Calculations on a (110) slab of Au2AgZn (thickness ≈ 10 Å, Cd substituted for the outermost Ag) with DFT-PBEsol (remark: doubtful) yield a density of states N(E) averaged over approximately E_F ± 0.2 eV of 0.329 states/eV per atom. Calculations on SnGe4S4Te (No. 160) with PET-OMAD-S (machine-learned potential) yield a Hill shear modulus of 22.59 GPa, a Hill-averaged Young's modulus of 57.82 GPa, an elastic constant C11 of 92.00 GPa, an elastic constant C12 of 25.00 GPa, an elastic constant C13 of 34.83 GPa and an elastic constant C33 of 43.44 GPa.